Computed values

LuPd₂Si in #62, DFT structure at the r2SCAN level, a axis longest and c shortest by r²SCAN -> Fermi velocity averaged over the Fermi surface 4.12 ×10⁵ m/s
a 5-atom Bi cluster on graphene, lowest heaped or upright form by r2SCAN+rVV10 -> shortest Bi-Bi distance in the cluster 2.96 Å, minimum distance to surface C atoms 3.51 Å, Σq_Bader over the cluster atoms 0.07 e, μ_spin(cluster), Hirshfeld 0.9 Bohr magnetons, adhesion energy relative to the free cluster frozen in its supported geometry (positive = bound) 0.63 eV
Al₃Nb in #139, Alᵢ center, aluminum split-interstitial pair centered on an aluminum lattice site, approx. ⟨001⟩-oriented, Strukturbericht D0_22 by PBEsol + dilute-defect thermodynamics (remark: not checked against measurements) -> E_f^eff (300 °C, stoichiometric) 3.78 eV, apparent defect formation energy at 300 °C, 0.2 at.% excess Al 3.20 eV, apparent defect formation energy at 300 °C, 0.2 at.% excess Nb 4.21 eV
InCl₃ on the 0.25 ML fcc-O (2×2) precovered Ir(111) surface, coverage 0.98 × 10¹⁴ cm⁻², molecular state by r2SCAN+rVV10 (remark: partly dissociated, with a bond stretched by over 18%) -> E_def(surface) 0.20 eV, energy cost of distorting the adsorbate from its free geometry to its adsorbed geometry 2.46 eV, interaction energy of adsorbate and substrate frozen in their adsorbed geometries -5.54 eV, nonlocal dispersion contribution to the adsorption energy -0.72 eV, adsorption-induced change in zero-point energy 0.02 eV, harmonic wavenumber of the highest-frequency adsorbate mode 383 cm-1